According to AM05, a neutral sulfur antisite on the lithium site (site 2 of 2) in LiMoS2 (space group #2) (32-atom cell, μ_i = μ_i(pure element)) (remark: doubtful: it includes the strain energy of another functional's geometry) has a formation energy of 3.2 eV.
According to TM, a neutral aluminum vacancy defect in Y3Au2Al (space group #123) (24 atoms per supercell) has a density of electronic states g(E) within roughly 0.4 eV on either side of the Fermi level of 0.749 states/eV per atom.
At the PET-OMAD-S (machine-learned potential) level, the (110) facet of Ti2MoCu (space group #225) (6.5-Å-thick slab) shows a specific surface energy of 2.2 J/m2.
At the PBEsol level, SrCuBiSe3 (space group #11) shows a lowest q = 0 optical phonon frequency ν_opt (minus sign if imaginary) of 35.85 cm-1.
At the HSE12s level, Ni5S7O (space group #8) (remark: doubtful: it includes the strain energy of another functional's geometry) shows an energy relative to the composition-weighted average of Ni5O8 and Ni5S8 in their C2/m forms of 180.9 meV atom⁻¹.
At the PBEsol level, K2CuNbS4 (space group Fddd) shows a calculated largest energy gap near the Fermi level of 1.950 eV and a calculated energy gap between occupied and unoccupied states of 1.950 eV.
At the r2SCAN level, the (110) surface of Ti3AuAl2 (space group P4/mmm) (6.0 Å film) shows a density of electronic states g(E) within roughly 0.2 eV on either side of the Fermi level of 1.084 states/eV per atom.
At the LDA level, a lithium dopant on a silicon site in Ru2Si (space group #62) (1/8 substitution) shows a density of electronic states g(E) within roughly 0.4 eV on either side of the Fermi level of 0.887 states/eV per atom.
According to LDA, a tantalum dopant on a platinum site in B20 PtAl (1/32 substitution) has a density of electronic states g(E) within roughly 0.4 eV on either side of the Fermi level of 0.242 states/eV per atom.
According to r2SCAN+D3(BJ), the (10-10) facet of YSeF (yttrium fluoroselenide) (space group #194) (10.5-Å-thick slab) has an E_vac − E_VBM of 6.6 eV.
According to PET-OMAD-S (machine-learned potential), a calcium dopant on a rubidium site in RbKCuAs (space group #11) (1/8 substitution) (remark: doubtful: it relaxed to a cell whose proportions differ from the given one's by over 8%) has a substitutional energy of -0.2 eV.
According to HSE06, Ba2MgBi2 (space group #36) has an a-axis lattice constant of 5.002 Å, a b-axis length of 18.68 Å, a cell parameter along the c axis of 8.642 Å, a crystallographic density D_x of 5.896 g/cm^3, an average nearest-neighbor distance of 3.194 Å and a shortest nearest-neighbor distance of 2.959 Å.